| crystal | symmetry | theory | result |
|---|---|---|---|
| orthorhombic Ni4MnCu3 | Fmm2, no. 42 | r2SCAN meta-GGA | mean distance from Mn to its 12 nearest neighbours 2.532 Å |
| monoclinic TiAg2Al3 | Pm, no. 6 | r2SCAN meta-GGA | mean distance from the Ag site to its first shell of neighbours 2.808 Å |
| monoclinic YPb2NbO6 | C2/m, no. 12 | DFT (PBEsol) | hole mass (harmonic mean over directions) 0.761 m_e; shear modulus (Hill average) 50.86 GPa; Young's modulus (Hill average) 136.3 GPa; Poisson's ratio (Hill average) 0.340; longitudinal speed of sound in a polycrystal 5.084 km/s |
| tetragonal Ta8Hg | I4/mmm, no. 139 | HSE06 hybrid DFT | volume 18.3 Å³ per atom |